DD-r2SCAN predicts that the Si-vacancy pair (SiHf–VO) in monoclinic HfO₂ (3-coordinate O site, mean O–Hf bond length 2.08 Å, spin-only moments 0 μB (charge +2) and 1 μB (charge +1)) (remark: one charge is never the lowest (negative U); the host also self-traps holes; such values missed their lab check) has an emission FWHM at 0 K for hole capture in charge state +1 of 0.51 eV.
hybrid DFT (HSE06) predicts that the Mg-Zn pair (MgGa–ZnGa) in α-GaN (spin magnetic moments of 2 and 1 μB in charge states 0 and -1, respectively) (remark: depends on the cell's size; such values missed their lab check) has an emission FWHM at 0 K for electron capture in charge state 0 of 0.29 eV.
HISS gives Ta at the Ga position (TaGa) in monoclinic Ga₂O₃ (6-coordinate Ga site, mean Ga–O bond length 2.00 Å, spin-only moments 0 μB (charge +2) and 1 μB (charge +1)) (remark: the host also self-traps holes; such values missed their lab check) an emission FWHM at 0 K for hole capture in charge state +1 of 0.59 eV.
HISS predicts that Tc on Zr's site in monoclinic ZrO2 (space group P21/c) (net spin 2 μB at charge +1 and 3 μB at charge 0) (remark: the host also self-traps holes; such values missed their lab check) has an emission FWHM at 0 K for hole capture in charge state 0 of 0.46 eV.
HISS predicts that the B-H pair (B(Al)–Hᵢ) in 2H-AlN (μ_tot(q = 0) = 1 μB, μ_tot(q = -1) = 0 μB, q = -1 in a metastable atomic configuration) (remark: one charge is never the lowest (negative U); such values missed their lab check) has an emission FWHM at 0 K for hole capture in charge state -1 of 0.80 eV.
HISS predicts that an Al-site vacancy (VAl) in θ-Al₂O₃ (4-coordinate Al site, mean Al–O bond length 1.77 Å, spin-only moments 3 μB (charge 0) and 2 μB (charge -1)) (remark: the spin is unsure; such values missed their lab check) has an emission FWHM at 0 K for electron capture in charge state 0 of 0.88 eV.
HISS predicts that Sb on Si's site next to interstitial Si in diamond cubic Si (space group Fd-3m) (net spin 1 μB at charge +2 and 0 μB at charge +1) (remark: it has rearranged away from the named sites; the pair isn't bound at some charges; such values missed their lab check) has an emission FWHM at 0 K for electron capture in charge state +2 of 0.13 eV and an emission FWHM at 0 K for hole capture in charge state +1 of 0.16 eV.
DFT (r2SCAN) predicts that Ti on Si's site next to a vacancy of N in β-Si3N4 (space group P63/m) (on the N site with 3 Si neighbours at a mean 1.73 Å, net spin 0 μB at charge -1 and 1 μB at charge -2, in a metastable form at charge -2) (remark: such values missed their lab check) has an emission FWHM at 0 K for electron capture in charge state -1 of 0.54 eV and an emission FWHM at 0 K for hole capture in charge state -2 of 0.54 eV.